First-principles data

Crystal, Case, Functional, Remark, ΔE_seg of Si from the film centre (favourable if < 0) [eV per Si]
antipolar Pbca ZrO₂ (001) slab in vacuum (6 cation layers), "indices based on a 10.1 × 5.3 × 5.1 Å cell, adsorbate-free, 1 Si on the Zr sublattice per 53 Å² cell, dopants in the second cation plane from the surface", r2SCAN+rVV10, this method missed its lab check, -1.350